With r²SCAN+rVV10, we obtain for the point defect Fe_Ir in L10 VIr [P4/mmm, #123] (1 in 16) a density of states within about 0.4 eV of the Fermi level of 1.023 states/eV per atom.